Si(111), with one Br on each top Si atom, etch step (*Si)3SiBr + HBr(g) → (*Si)2SiBr2 + *SiH (HBr breaking the Si-Si back bond), 1.15 nm² cell by transition-state theory on r2SCAN+rVV10 (remark: this method missed its lab check on barriers; a lower path may exist) -> log10 of the rate of crossing the barrier in s⁻¹ (from the gas at 1 Torr, per free site, 25 °C) -62.9, log10 of the rate of crossing the barrier in s⁻¹ (from the gas at 1 Torr, per free site, 250 °C) -35.1, log10 of the rate of crossing the barrier in s⁻¹ (from the gas at 1 Torr, per free site, 600 °C) -20.2, log10 of the rate constant of crossing the barrier in s⁻¹ (from the adsorbed state, 25 °C) -56.6, log10 of the rate constant of crossing the barrier in s⁻¹ (from the adsorbed state, 250 °C) -27.7